Simulation summary

At the ωB97M-V/SMD//B3LYP-D4 level, the third transition state in the aqueous cleavage of the Mo-O bond of MoO2(OH)-OMoO2OH (a cluster model of MoO3) by H2PO4⁻ (3 further explicit waters, etchant at 1 mol/L, a path on which the metal first binds the new group; at this point: Mo-O breaks) shows a Mo-O Wiberg bond order (bond to the leaving group) of 0.03, an intrinsic atomic orbital charge on the central Mo of 1.91 e and an intrinsic atomic orbital charge on the leaving O of -0.84 e.
At the ωB97M-V/SMD//B3LYP-D4 level, the 1st TS of Mo-O scission in MoO3 wet etching (etchant H3PO4, water solvent, cluster model MoO2(OH)-OMoO2OH) (2 further explicit waters, etchant at 1 mol/L, a path on which the metal first binds the new group; at this point: Mo-O forms and H transfer) shows a Mo-O Wiberg bond order (bond to the leaving group) of 0.61, an intrinsic atomic orbital charge on the central Mo of 1.88 e, an intrinsic atomic orbital charge on the leaving O of -0.76 e and a Mo-O Wiberg bond order (forming bond) of 0.13.